[r²SCAN] ZrTi3NbN5 (space group R3m): electronic DOS in a window of about ±0.4 eV centered on the Fermi energy = 0.404 states/eV per atom